Computed values

Task: estimate the a collision-limit estimate on CCSD(T)//PBE0-D3(BJ) with Lindemann falloff result for the gas-phase reaction Al(N(CH3)2)2(dmap) → Al(N(CH3)2)(dmap) + N(CH3)2 (dmap: 1-dimethylamino-2-propoxide) (remark: not checked against measurements).
Answer: log10 of an upper bound on the rate constant in s⁻¹ (300 °C, in 100 Pa of N2) -16.0

Q: What does ωB97M-V//ωB97X-D3(BJ) give for the gas-phase dissociation Rh(allyl)⁻ → Rh + allyl⁻ (remark: not checked against measurements; a ground state's spin is unsure; an atom's spin-orbit lowering may be too small; more diffuse functions might bind the anion more)?
A: The dissociation energy at 0 K is 2.67 eV.

Task: estimate the HSE06+D3(BJ)//r2SCAN+rVV10 result for an adsorbed molybdenum cluster of 4 atoms on single-layer MoTe<sub>2</sub> (no reaction with the surface) (remark: the same calculation in r2SCAN+rVV10 missed its lab check; the program warned about an electronic state).
Answer: energy of the heaped or upright form less the flat-lying form -0.41 eV

Task: estimate the RPBE on r2SCAN geometries result for substitutional Sn on the Ta site in amorphous Ru<sub>37</sub>Ta<sub>37</sub>N<sub>26</sub> (avg. over sites) (remark: not checked against measurements; a learned potential made the glass; only 1 site gave a value; sites were chosen for an easy hop of the host's atom).
Answer: barrier to hop into a neighbouring Ta vacancy 0.90 eV

Q: What does DFT (r2SCAN) give for CsCl-type PdAl (remark: not checked against measurements)?
A: The Fermi surface area summed over both spins is 37.7 Å⁻², the mean Fermi velocity is 11.4 ×10⁵ m/s and the density of states at the Fermi level is 0.295 states/(eV atom).

Q: What does LAK on r2SCAN geometries give for an O atom (bonded to 4 In; 3.42 Å from the defect) at interstitial H (charge -1; as H on metal; nearest metals In at 1.8 Å, In at 2.0 Å, Ga at 3.2 Å, In at 3.3 Å and Zn at 3.5 Å) in amorphous InGaZnO_x (In/Ga/Zn molar ratio 10/1/1) (remark: such values missed their lab check; a learned potential made the glass; usually not the lowest form at this charge)?
A: The quadrupole coupling C_Q of ¹⁷O is 2.61 MHz.

Task: estimate the r2SCAN with HSE06 band edges result for B on Y's site in cubic Y2O3 [Ia-3] (on the 8a site with 6 O neighbours at a mean 2.28 Å, in the growth that favours it most, with chemical potentials relative to the elements of -5.54 eV for B and -8.04 eV for Y) (remark: an unsure finite-size correction; not checked against measurements).
Answer: formation energy with Fermi level at valence band top (charge +4) 0.13 eV

Q: What does r2SCAN-D4//ωB97X-D3(BJ) give for dissociative electron attachment to gas-phase Co(O)H yielding CoH⁻ + O (remark: not checked against measurements; a ground state's spin is unsure)?
A: The thermochemical threshold energy at 0 K is 3.67 eV.

Task: estimate the transition-state theory on HSE06-D3(BJ)//r2SCAN+rVV10 result for the reaction Mo(CO)6 → Mo(CO)5* + CO at a full inhibitor layer of pyridine (bound by pyridine → pyridine*; 0.9 per nm²) on a-Al<sub>2</sub>O<sub>3</sub> with a surface OH coverage of 7.2 per nm² (in-plane cell area 1.11 nm², pressure of the gas 10 Pa) (remark: not checked against measurements; one patch of a glass that a learned potential made; the slab has a lower form; with estimated vibrations).
Answer: Arrhenius activation energy of the reaction from the adsorbed state (250 °C) 1.15 eV, log10 of the rate constant of the reaction from the adsorbed state in s⁻¹ (250 °C) 1.2, log10 of the reverse rate constant in s⁻¹ (250 °C) 6.4 and log10 of the reaction probability per collision (250 °C) -6.7

Q: What does HSE06 on r2SCAN geometries give for an O atom (bonded to 1 In, 1 Ga and 2 Zn; to 1 Ga and 2 Zn without the defect; 3.69 Å from the defect) at an O vacancy holding one H (charge -1; as H on metal; the missing O was bonded to 2 Ga and 1 Zn; nearest metals Zn at 1.9 Å, Ga at 2.0 Å, Ga at 2.7 Å, Ga at 3.2 Å and In at 3.4 Å) in amorphous InGaZnO_x (In/Ga/Zn molar ratio 1/3/2) (remark: such values missed their lab check; a learned potential made the glass; metals trap two of the electrons, and in HSE06 such forms are almost never as stable as charge +1)?
A: The quadrupole coupling C_Q of ¹⁷O is 2.10 MHz.

Q: What does RPBE//r2SCAN+rVV10 give for the etch step *MoOF3 + *F → MoOF4(g) (the Mo is an adatom, and takes F from the terrace) on Mo(110) with its terrace covered by 0.9 F per nm² (lateral cell area of 1.12 nm²) (remark: not checked against measurements; other bonds change too)?
A: The reaction energy (to the separated products) is 2.46 eV, the reaction energy (to the adsorbed products, before desorption) is -0.21 eV, the desorption energy of the gaseous product is 2.67 eV and the desorption energy of the gaseous product (from its lowest adsorbed form found) is 1.99 eV.

Q: What does scalar-relativistic r2SCAN give for an isolated pair of neutral Cr and Mo atoms (lowest electronic state found, relative to the separate atoms) (remark: not checked against measurements)?
A: The interaction energy (1.2 Å apart) is 29.91 eV, the interaction energy (1.3 Å apart) is 15.52 eV, the interaction energy (1.4 Å apart) is 7.217 eV, the interaction energy (1.5 Å apart) is 2.726 eV, the interaction energy (1.6 Å apart) is 0.513 eV and the interaction energy (1.8 Å apart) is -1.052 eV.